First-principles data

Calculations on Na2Pd3O4 in Immm (+2% uniaxial strain along [001]) with r²SCAN yield a strain energy per atom of 1.574 meV/atom and a uniaxial tensile stress (negative in compression) of 2.031 GPa.
Calculations on PtRu in P4/mmm with PET-OMat-S (machine-learned potential) yield a cell volume per atom of 14.6 Å³/atom.